DFT (r2SCAN) predicts that orthorhombic Be4TeSe3 (Amm2) has a density ρ of 4.289 g cm⁻³, an average nearest-neighbor distance of 2.254 Å, a lattice parameter a of 3.757 Å, a unit cell dimension b of 8.957 Å, a c lattice constant of 9.216 Å and a Se–neighbour distance averaged over the 4 closest atoms of 2.261 Å. WC gives GaRhF6 (R-3) an average volume per atom of 12 A^3/atom. GFN1-xTB (tight binding) gives hexagonal PbTe (P6_3/mmc) ((11-20) in-plane biaxial strain of +2.4%, no out-of-plane cell relaxation) a ΔE vs. the undeformed cell of 22.23 meV atom⁻¹ and an average of the two in-plane principal stresses (tension taken as positive) of 4.747 GPa. MACE-MPA-0 (machine-learned potential) gives rhombohedral Ga2Al3P3As2 (R3m) (biaxial ε∥ = +1%, (0001) plane) a ΔE vs. the undeformed cell of 2.404 meV atom⁻¹ and an average of the two in-plane principal stresses (tension taken as positive) of 1.741 GPa. PBEsol on HSE06 bands+SOC gives rhombohedral AlBN2 (R3m) a one-third of the trace of the electron mobility tensor at 300 K of 254.7 cm² V⁻¹ s⁻¹, an electron mobility in the ab plane at 300 K of 222.0 cm² V⁻¹ s⁻¹ and an electron mobility μe in the c direction at 300 K of 320.1 cm² V⁻¹ s⁻¹. SevenNet-0 (machine-learned potential) gives rhombohedral MgHgO2 (R-3m) (ε = +2.4% along [0001], all other strain components zero) a ΔE vs. the undeformed cell of 9.826 meV atom⁻¹ and a uniaxial tensile stress (negative in compression) of 9.287 GPa. hybrid DFT (HSE06) predicts that Mg3Cd5C4 (P-43m) has a calculated band gap of 0.0 eV. TM gives tetragonal HfGa2Al (I4/mmm) (in the unit cell of TaGa2Al) a N(E) within ~0.2 eV of EF of 0.265 states/eV per atom and a mean magnitude of the group velocity on the Fermi surface of 7.375 10⁵ m/s. evGW@r²SCAN gives monoclinic CsAuICl (Cm) a calculated minimum direct band gap of 7.272 eV. hybrid DFT (HSE06) gives BaSr3Pt2I2 (Pm) a ΔEf of -1.2 eV atom⁻¹. DFT (LDA) gives Fe3IrN (Pm-3m) a net magnetization of 1.5 μB per atom. BLYP predicts that cubic HgO2 (Pa-3) has a softest optical mode frequency at q = 0 (negative if unstable) of 53.63 cm⁻¹.